(11-20)-oriented NbSiC2 surface (space group P63mc), film thickness 4.8 Å / r²SCAN / mean density of states in a window of roughly ±0.2 eV centred on EF 0.222 states/eV per atom
(110)-oriented LaSb2 surface (space group Cmce), film thickness 6.7 Å / GGA-PBEsol / mean density of states in a window of roughly ±0.2 eV centred on EF 0.398 states/eV per atom